{"formula": "Y₃Al₅O₁₂ garnet", "case": "vanadium replacing Y", "xc": "DD-RSH-CAM", "remark": "this method missed its lab check on levels", "emission FWHM at 300 K for hole capture in charge state -1 [eV]": 0.77}